Calculated properties

NiAs-type scandium monotelluride (space group P6<sub>3</sub>/mmc, No. 194), under biaxial strain of +2% in the (11-20) plane, other dimensions fixed by LDA → electronic density of states near the Fermi level (within about 0.2 eV) 0.836 states/eV per atom, mean Fermi velocity ⟨v<sub>F</sub>⟩ 3.044 10⁵ m/s, E(ε) − E(0) 10.87 meV per atom, mean in-plane normal stress in the tension-positive convention 3.417 GPa